First-principles data

[r2SCAN+SOC] zircon-type TmVO₄, holes in the valence band: Seebeck coefficient at 900 K (doping 1e+18 per cm³) = 868 μV/K, Seebeck coefficient at 900 K (doping 1e+19 per cm³) = 670 μV/K, Seebeck coefficient at 900 K (doping 1e+20 per cm³) = 472 μV/K, Seebeck coefficient at 900 K (doping 1e+21 per cm³) = 278 μV/K
[r2SCAN+SOC] PbTi₃O₇ (space group P2₁/m), holes in the valence band: Seebeck coefficient at 900 K (doping 1e+18 per cm³) = 737 μV/K, Seebeck coefficient at 900 K (doping 1e+19 per cm³) = 539 μV/K, Seebeck coefficient at 900 K (doping 1e+20 per cm³) = 340 μV/K, Seebeck coefficient at 900 K (doping 1e+21 per cm³) = 143 μV/K
[HSE06+SOC] Sr(ClO₄)₂·4H₂O (space group P1̄), mobile electrons: Seebeck coefficient at 900 K (doping 1e+18 per cm³) = -560 μV/K, Seebeck coefficient at 900 K (doping 1e+19 per cm³) = -363 μV/K, Seebeck coefficient at 900 K (doping 1e+20 per cm³) = -178 μV/K
[HSE06+SOC] Zn2TeS (space group Cm), electrons: Seebeck coefficient at 900 K (doping 1e+18 per cm³) = -414 μV/K, Seebeck coefficient at 900 K (doping 1e+19 per cm³) = -224 μV/K, Seebeck coefficient at 900 K (doping 1e+20 per cm³) = -95 μV/K
[HSE06+SOC] spinel ZnAl₂S₄, mobile electrons: Seebeck coefficient at 900 K (doping 1e+18 per cm³) = -624 μV/K, Seebeck coefficient at 900 K (doping 1e+19 per cm³) = -427 μV/K, Seebeck coefficient at 900 K (doping 1e+20 per cm³) = -236 μV/K, Seebeck coefficient at 900 K (doping 1e+21 per cm³) = -91 μV/K
[HSE06+SOC] SrLaAsTe (space group R3m), electrons: Seebeck coefficient at 900 K (doping 1e+18 per cm³) = -624 μV/K, Seebeck coefficient at 900 K (doping 1e+19 per cm³) = -431 μV/K, Seebeck coefficient at 900 K (doping 1e+20 per cm³) = -238 μV/K, Seebeck coefficient at 900 K (doping 1e+21 per cm³) = -83 μV/K
[HSE06+SOC] FeB-type TiSi, mobile electrons: Seebeck coefficient at 900 K (doping 1e+18 per cm³) = -18 μV/K, Seebeck coefficient at 900 K (doping 1e+19 per cm³) = -18 μV/K, Seebeck coefficient at 900 K (doping 1e+20 per cm³) = -20 μV/K, Seebeck coefficient at 900 K (doping 1e+21 per cm³) = -36 μV/K
[r2SCAN+SOC] Sr₃Al₂Sn₂ (space group Immm), holes in the valence band (remark: The undoped crystal's own electrons and holes change the coefficient by 10 μV/K or more up to 10²¹ per cm³ at 300 K, up to 10²¹ at 600 K and up to 10²¹ at 900 K, and the second set's often at heavier doping and lower temperature too. Those values, of which some even have their sign reversed, hang on the overlap, and on giving electrons and holes the same relaxation time. r2SCAN can close a real gap. HSE06 gives these bands no gap): Seebeck coefficient at 900 K (doping 1e+18 per cm³) = -10 μV/K, Seebeck coefficient at 900 K (doping 1e+19 per cm³) = -10 μV/K, Seebeck coefficient at 900 K (doping 1e+20 per cm³) = -10 μV/K, Seebeck coefficient at 900 K (doping 1e+21 per cm³) = -14 μV/K
[HSE06+SOC] CuGa₂AsTe₂ (space group I4̄m2), holes in the valence band: Seebeck coefficient at 900 K (doping 1e+18 per cm³) = 482 μV/K, Seebeck coefficient at 900 K (doping 1e+19 per cm³) = 397 μV/K, Seebeck coefficient at 900 K (doping 1e+20 per cm³) = 220 μV/K, Seebeck coefficient at 900 K (doping 1e+21 per cm³) = 97 μV/K
[r2SCAN+SOC] Ba₂GaGeN (space group P2₁/m), holes in the valence band (remark: The undoped crystal's own electrons and holes change the coefficient by 10 μV/K or more up to 10¹⁹ per cm³ at 300 K, up to 10²⁰ at 600 K and up to 10²⁰ at 900 K, and the second set's often at heavier doping and lower temperature too. Those values hang on the gap, and on giving electrons and holes the same relaxation time. r2SCAN usually makes a gap too narrow. HSE06 gives these bands a gap of 0.37 eV): Seebeck coefficient at 900 K (doping 1e+18 per cm³) = 57 μV/K, Seebeck coefficient at 900 K (doping 1e+19 per cm³) = 71 μV/K, Seebeck coefficient at 900 K (doping 1e+20 per cm³) = 139 μV/K, Seebeck coefficient at 900 K (doping 1e+21 per cm³) = 76 μV/K
[r2SCAN+SOC] high-temperature Ba₃Y(BO₃)₃, holes in the valence band (remark: The holes are so heavy that they may hop rather than move in bands, which the calculation assumes): Seebeck coefficient at 900 K (doping 1e+18 per cm³) = 818 μV/K, Seebeck coefficient at 900 K (doping 1e+19 per cm³) = 620 μV/K, Seebeck coefficient at 900 K (doping 1e+20 per cm³) = 421 μV/K, Seebeck coefficient at 900 K (doping 1e+21 per cm³) = 220 μV/K
[HSE06+SOC] Y₂ScIn₃Se₆ (space group C2/m), holes in the valence band: Seebeck coefficient at 900 K (doping 1e+18 per cm³) = 436 μV/K, Seebeck coefficient at 900 K (doping 1e+19 per cm³) = 266 μV/K, Seebeck coefficient at 900 K (doping 1e+20 per cm³) = 106 μV/K